We ran HSEsol on Ga-site Ta in alpha-GaN (in its lowest form at each charge) (remark: not checked against measurements) and found that its transition level above valence band (+2/+1) is 2.93 eV, its pressure coefficient of the transition level's height above the valence band (+2/+1) is -4 meV/GPa and its pressure coefficient of the transition level's depth below the conduction band (+2/+1) is 41 meV/GPa.

We ran DFT-PBEsol on the band of the scissor of NH2 bonded to Al and Hf (one mode per cell) at the reacting site after the step N-H* + Hf(NMe2)4 → N-Hf(NMe2)3* + HNMe2 on AlN(10-10) fully covered with Al–NH₂ and N–H groups (one adsorbate per top-layer Al or N) (0.9 nm² cell) (remark: not checked against measurements; the product may have lower forms; rough, from few k-points) and found that its infrared intensity (per cell, summed over both in-plane directions) is 32 km/mol.

When diffusion of the Ni self-interstitial along the coincidence interface of Si-terminated NiSi2(111) with Si-terminated 3C-SiC(111) (matched at 9:13 surface cells, rotated by 13.9°, SiC strained by 2.9% and 2.9%) is calculated with DFT-r2SCAN (remark: this method missed its lab check; an idealized interface; the defect's lowest form includes an antisite, and might come apart; a path might leave an antisite behind), the migration barrier in the easiest direction minus the bulk's is 0.53 eV and the migration barrier in the easiest direction minus the bulk's, plus the segregation energy is -1.07 eV.

We ran DFT-r2SCAN on a Ga atom (bonded to 4 O; 3.82 Å from the defect) at an O vacancy (charge 0; the missing O was bonded to 3 In and 1 Ga; nearest metals In at 1.9 Å, In at 2.2 Å, In at 2.5 Å, Ga at 3.1 Å and Ga at 3.5 Å) in non-crystalline In-Ga oxide of metal composition In:Ga = 3:1 (remark: such values missed their lab check; a learned potential made the glass; it may ionize in a larger cell; includes a lasting rearrangement of the glass) and found that its quadrupole coupling C_Q of ⁷¹Ga is -8.7 MHz and its field-gradient asymmetry η is 0.40.

We ran HSE06 ΔSCF on r²SCAN+rVV10 geometries on a surface Si atom (bonded to 3 O, and to O of the adsorbate; 0.6 Å below the adsorbate-free surface's top heavy atom) beside adsorbed atomic O on α-SiO₂(0001) (quartz) with 9.7 geminal Si–OH groups per nm² (coverage 0.70 per nm²) (remark: its lab check passed, but had no case like this; at best metastable, as a reacted form is lower; a bond of the surface opens) and found that its core-level Si 2p3/2 binding energy (from the vacuum level of the adsorbate-free surface, calibrated to one measured line) is 108.45 eV and its core-level Si 2p3/2 binding-energy shift (relative to the substrate's own line) is -0.28 eV.

When the surface reaction CH₃NH(ads) → CH₂NH(ads) + H(ads) on ScSi(010) with mixed Sc/Si termination (c < a < b) is calculated with rev-vdW-DF2 (remark: not checked against measurements), the reaction energy (each species adsorbed separately) is 0.60 eV.

When diffusion of interstitial W in NiSi (Pnma) (axes b < a < c) is calculated with optB86b-vdW on r²SCAN geometries (remark: not checked against measurements), the migration barrier (along [010]) is 3.04 eV, the migration barrier (within the (001) plane) is 3.05 eV, the upper bound on the migration barrier (in all three dimensions) is 3.32 eV, the solution energy at the highest saddle (against bulk W) is 5.57 eV, the energy of the true interstitial above the lowest form, where it takes a host atom's site is 2.36 eV and the migration barrier as a true interstitial, never resting on a host atom's site is 0.97 eV.

We ran rev-vdW-DF2 on AlCl/Ru(0001) and found that its zero-point energy change on adsorption is 0.04 eV, its net Bader charge on the adsorbate is 0.92 e, its work function change on adsorption (one adsorbate per 1.02 nm²) is 0.33 eV and its highest harmonic wavenumber of the adsorbate is 558 cm-1.